Computed values

formula	system	method	remark	result
H-WSTe/WSe2 van der Waals bilayer (AbA CaC, upper layer ordered S-W-Te from the interface)	stacking listed bottom to top, anions in uppercase, layers strained to a common in-plane lattice constant	rev-vdW-DF2 with spin-orbit coupling	not checked against measurements	VBM at K relative to the vacuum level above -3.696 eV; proportion of the valence-band-edge state localised in layer 1 from the bottom 99 %; proportion of the valence-band-edge state localised in layer 2 from the bottom 1 %; E_CBM at wave vector 0.56 × ΓK w.r.t. the vacuum above the top surface -3.344 eV; fraction of the CBM probability density in layer 1 from the bottom 4 %; fraction of the CBM probability density in layer 2 from the bottom 96 %
a shorted capacitor of polar (Pca21) Hf0.5Zr0.5O2 (111) between N-ended WN(0001) electrodes	6 cation planes thick, ordered alloy, NiAs-type WN strained to fit the film, abrupt single-domain model, polarization counted from cubic fluorite	r2SCAN+rVV10	not checked against measurements; an electrode reconstructed	through-thickness electric field in the film (positive along P, negative against it) 4.0 MV/cm
gas-phase reaction CrO2Cl2 → CrOCl2 + O	-	a collision-limit estimate on r2SCAN-D4//PBE0-D3(BJ)	not checked against measurements	maximum possible log10 k∞ at 200 °C, k∞ in s⁻¹ -31.7; maximum possible log10 k∞ at 300 °C, k∞ in s⁻¹ -23.0; maximum possible log10 k∞ at 400 °C, k∞ in s⁻¹ -16.9
Ge	point defect I(Ge)	r2SCAN with HSE06 band edges	an unsure finite-size correction; a charge may not be stable; this method missed its lab check on levels	zero-phonon transition energy for electron capture by the q = +2 defect 0.52 eV; lattice reorganization energy λ (e⁻ capture, initial q = +2) 0.03 eV; emission linewidth at 300 K for electron capture by the +2 charge state 0.09 eV
the reaction N2H4* → NH2NH* + H* on Mo(110) precovered with 10.7 O per nm²	1.12 nm² cell	rev-vdW-DF2	the layer has a lower arrangement that the search missed; the barrier may be too high, as the path starts above the reactants' lowest state	TS N···H distance (bond cleavage) 1.32 Å; abs(ν_imag) at the TS, rigid slab 1245 cm-1; Q_ads^TS (Bader, net) -0.08 e; ZPE correction to the forward barrier -0.17 eV
intermediate in the aqueous cleavage of the Ge-Si bond of GeH2(SiH3)-SiH3 (a cluster model of SiGe) by water	3 further explicit waters, in pure water, direct path with no adduct; at this point: with the bond broken and a new group on the center	ωB97M-V/SMD//B3LYP-D4	-	net atomic charge of the germanium centre from intrinsic atomic orbitals 0.64 e; IAO charge on the leaving Si -0.28 e; Wiberg bond order (WBO) of the new germanium–oxygen bond 0.60
α-cristobalite SiO2(101) with 4.9 OCH3 per nm²	reaction OMe* + aniline → NHPh* + MeOH, 1.63 nm² cell	ωB97M-V//r2SCAN+rVV10	not checked against measurements	adsorbed-product state energy with respect to the isolated reactants -0.21 eV; ΔE, separated reactants → separated products 0.18 eV; energy required to desorb the gaseous product 0.40 eV
ring-opening step C6(ring, ad) → C6(chain, ad) at the Ru(0001) surface	chain-C6: a chain of bare carbon atoms, ring-C6: a ring of bare carbon atoms	harmonic transition-state theory on r2SCAN+rVV10//rev-vdW-DF2	the same calculation in rev-vdW-DF2 missed its lab check on barriers	log10 of the forward rate coefficient in s⁻¹ at 200 °C 5.9; log10 of the forward rate coefficient in s⁻¹ at 300 °C 7.3; log10 of the forward rate coefficient in s⁻¹ at 400 °C 8.3; lg(k_rev/s⁻¹) at 300 °C -1.2
O-vacancy defect near the interface of an amorphous HfO2 film on amorphous SiO2	a-HfO2 side, 0.3 Å from interface 1, local coordination 1 Hf + 1 Si, Fermi level at the valence band maximum of a-HfO2, O2 molecule reference	HSE	one site in one model; a lower structure may be missing; not checked against measurements	formation energy of the defect with charge q = +2 -0.92 eV
low-density a-InGaZnO4 (ρ = 5.24 g/cm³)	O atom (neighbours Zn at 1.90 Å (which has 4 O), In at 2.04 Å (4 O), In at 2.15 Å (5 O); 2.36 Å from the defect) at an O vacancy holding one H (charge 0; as H on metal; the missing O was bonded to 2 In and 1 Zn; nearest metals In at 1.8 Å, In at 1.9 Å, Zn at 2.2 Å, Zn at 2.5 Å and In at 3.5 Å)	HSE06 on r2SCAN geometries	a learned potential made the glass; this form is never the stable one in HSE06	s-orbital spin population in the atom's PAW sphere 0.005 electrons; α minus β p-electron population in the atom's PAW sphere 0.082 electrons
thin melt-quenched TiN liner on Os2Al3-type Ru2Al3(110)	layer loading 44 atoms per square nanometre, mean of 2 model structures, 155 Å² cell in plane	LAK + Boltzmann transport	the same calculation in r2SCAN missed its lab check on pure metals; a learned potential made the layer; so thin a layer can crystallize, which makes the result depend on the cell	fraction of drift momentum lost in surface scattering, 1 - p (0 if specular) 0.791; resistivity size-effect coefficient per surface, Δρ × t, thick-film limit, average over current directions 40.55 μΩ cm nm; Δρ·d per surface, thick-film limit, I ∥ [1-10] 23.96 μΩ cm nm; Δρ·d per surface, thick-film limit, I ∥ [001] 57.12 μΩ cm nm
Fe(O2CH)2 → Fe(O2CH) + O2CH (gas phase)	-	r2SCAN-D4//ωB97X-D3(BJ)	not checked against measurements; a ground state's spin is unsure	bond dissociation energy (BDE) at 0 K 4.62 eV